We ran DFT (LDA) on MoGaAs (space group P4/nmm) and found that its density of states within about 0.2 eV of the Fermi level is 0.171 states/eV per atom.
When GaCu₂TiLa (space group I4̄m2, #119) is calculated with DFT-r2SCAN, the density of states within about 0.2 eV of the Fermi level is 0.834 states/eV per atom, the Drude plasma energy (mean over directions) is 2.323 eV, the Drude plasma energy (in the basal plane) is 2.345 eV, the resistivity times mean free path, ρλ (mean over directions) is 22.12 10⁻¹⁶ Ω m² and the resistivity times mean free path, ρλ (in the basal plane) is 21.44 10⁻¹⁶ Ω m².
We ran OFR2 on Au2HgGeTe4 (space group I-42m) (+1% uniaxial strain along [100]) and found that its density of states within about 0.2 eV of the Fermi level is 0.136 states/eV per atom.
When PbSiCSn (space group R3m, #160) is calculated with MS2, the density of states within about 0.2 eV of the Fermi level is 0.279 states/eV per atom and the mean Fermi velocity is 9.438 10⁵ m/s.
When Cu₄YSi₂ (space group I4/mmm, #139) is calculated with WC, the density of states within about 0.2 eV of the Fermi level is 0.295 states/eV per atom.
We ran DFT-r2SCAN on W2IrRh (space group P4/mmm) and found that its density of states within about 0.2 eV of the Fermi level is 0.415 states/eV per atom, its mean Fermi velocity is 7.626 10⁵ m/s, its shear modulus (Hill average) is 183.7 GPa, its Young's modulus (Hill average) is 466.4 GPa, its elastic constant C11 is 692.3 GPa and its elastic constant C12 is 102.9 GPa.
When HfZrV2Ge2 (space group I4mm) (on the lattice of HfZrNb2Ge2) is calculated with DFT-HSE06, the density of states within about 0.2 eV of the Fermi level is 0.413 states/eV per atom.
When Pt₄RuTa (space group F4̄3m, #216) is calculated with AM05, the density of states within about 0.2 eV of the Fermi level is 0.771 states/eV per atom, the spin polarisation near the Fermi level is 3.86 % and the largest spin moment on one atom is 1.030 μB.